Sc2FeC2 (space group C2/m), (010) surface, 9.2 Å film by r²SCAN+rVV10 => electron work function 3.91 eV
Ti2Ru3Ir3Al4 (space group Imm2), neutral Al-on-Ru antisite (site 2 of 3), 24-atom cell by r2SCAN => average outward breathing displacement of the defect's nearest neighbours 0.062 Å, maximum host-atom displacement 0.095 Å
Ta4PtNi (space group P4/mcc, #124) by PBEsol => bulk modulus B0 242 GPa
CsZn4As3 (space group P4/mmm, #123), Cs-site Ra, substituted fraction x = 1/4 by HSE06 (remark: doubtful: it includes the strain energy of another functional's geometry) => ΔE_sub -0.36 eV
ilmenite lithium niobate, Nb-site In, substituted fraction x = 1/8 by PBEsol => ΔE_sub 9.16 eV
YPd2Si (space group Pnma, #62) by PBEsol => formation enthalpy -1.03 eV atom⁻¹
LaCu2GaGe (space group P4/nmm, #129) by N12 (remark: doubtful: it includes the strain energy of another functional's geometry) => formation enthalpy -0.59 eV atom⁻¹
Ge8SiC (space group Imm2, #44), Si-site Al, substituted fraction x = 1/5 by r²SCAN+rVV10 (remark: doubtful: it includes the strain energy of another functional's geometry) => ΔE_sub 0.32 eV
La2HfZrPt2(001) surface (space group Ibam, #72), 4.7 Å thick film by r2SCAN => ⟨dNN⟩ 2.603 Å, slab thickness between the outermost nuclei 2.894 Å, minimum atomic pair distance r_min 2.523 Å
Ti2Pt2NiCuAl2 (space group P-4m2, #115), Cu-site Mn, substituted fraction x = 1/4 by HSE06 => ΔE_sub 0.98 eV
Ti3Ni2Si4 (space group C2/m), (001) surface, 13.6 Å film by PBEsol => calculated band gap 0.00 eV
Pb2Cd6Se5Te3 (space group P1, #1), neutral Se vacancy defect (site 2 of 5), 32-site supercell, all Δμ = 0 relative to the elemental phases by GAM (remark: doubtful: it includes the strain energy of another functional's geometry) => formation energy 1.84 eV
TiNb3Mo2Al4 (space group P1, #1) by MS-B86bl (remark: doubtful: it includes the strain energy of another functional's geometry) => formation enthalpy -0.22 eV atom⁻¹
MoN (space group P63/mmc), Au substituting for Mo (site 2 of 2), 1 in 16 by HSE06 => ΔE_sub 6.16 eV
Al3GaP2As2 (space group P-1, #2) by PBEsol => harmonic mean of the directional hole effective masses 0.252 m_0, energy of mixing ΔE_mix (reference states: Ga2PAs and Al2PAs, both in space group P21/m) -5.046 meV atom⁻¹
HfZr2(10-10) surface (space group P6/mmm, #191), 17.1 Å thick film by rMS-RPBEl => density of states N(E) averaged over approximately EF ± 0.2 eV 0.969 states/eV per atom
Zr6NO2(001) surface (space group Pnnm, #58), 14.6 Å thick film by r2SCAN => ⟨dNN⟩ 2.227 Å, slab thickness between the outermost nuclei 12.94 Å, minimum atomic pair distance r_min 2.118 Å
Zr2Co2Au (space group P4/mbm), (100) surface, 6.9 Å film by HSE06 => electron work function 3.53 eV
tellurium(0001) surface (space group P3121, #152), 7.9 Å thick film by PBEsol+D3(BJ) (remark: doubtful: it includes the strain energy of another functional's geometry) => surface energy σ 0.78 J m-2
A15 Nb3Rh, Nb-site Pd, substituted fraction x = 1/24 by r²SCAN+rVV10 => density of states N(E) averaged over approximately EF ± 0.4 eV 0.829 states/eV per atom
TaNbCo5Ni (space group P4/mmm, #123), Co-site Fe (next to 8 Co and 4 Nb), substituted fraction x = 1/20 by r2SCAN (remark: doubtful: the cells may be in different spin or electronic states, so their differences needn't come from the stated change) => lattice volume change on a per-atom basis 1.553 %
PtCo2CuAl4 (space group I4/mmm, #139) by HSE06 (remark: doubtful: it includes the strain energy of another functional's geometry) => energy of mixing ΔE_mix (reference states: PtCu3Al4 and PtCo3Al4, both in space group Im-3m) -34.35 meV atom⁻¹
InAl3P2As2 (space group Amm2, #38), neutral Al vacancy defect (site 1 of 2), supercell size: 32 atoms by HSE06 (remark: doubtful: a hybrid seldom loses a moment, so this one has probably kept a false state from its start) => calculated width of the largest electronic gap close to EF 0.607 eV, calculated highest occupied to lowest unoccupied eigenvalue gap 0.000 eV, M_tot per cell 0.000 μ_B, highest spin moment of any atom 0.000 μ_B
Hf3Zr3In (space group P63/m, #176), neutral Hf vacancy defect, supercell size: 28 atoms by HSE06 => density of states N(E) averaged over approximately EF ± 0.4 eV 0.689 states/eV per atom
VW3Cr4 (space group P4/mmm, #123) by SevenNet-l3i5 (machine-learned potential) => lowest Γ-point phonon frequency excluding acoustic modes (imaginary reported as negative) 72.06 cm⁻¹
ordered PuAs0.75P0.25 (space group Pm-3m, #221) by r2SCAN => formation enthalpy -1.50 eV atom⁻¹
Cr3Si-type V3Ni, vanadium-site Mo, substituted fraction x = 1/24 by PET-MAD-S 1.6 (machine-learned potential) => ΔE_sub 0.17 eV
IrCu2Al9 (space group P4/mmm, #123), neutral Ir vacancy defect, 48-site supercell, all Δμ = 0 relative to the elemental phases by PBEsol => formation energy 2.43 eV
zinc blende cadmium selenide(110) surface, 8.6 Å thick film by PET-OMat-S (machine-learned potential) => surface energy σ 0.26 J m-2
Nd2Cu2Cd (space group Cmmm), (110) surface, 4.0 Å film by PBEsol+SOC => total magnetic moment per atom 1.56 Bohr magnetons per atom
LaAgOSe (space group P4/nmm, #129) by LDA (remark: without LO-TO splitting) => highest Γ-point phonon frequency 446 cm⁻¹
Cs2Pb2I3Br3 (space group Pmc21, #26) by vdW-DF-C09 (remark: doubtful: it includes the strain energy of another functional's geometry) => energy of mixing ΔE_mix (reference states: CsPbBr3 and CsPbI3, both in space group Pnma) 18.56 meV atom⁻¹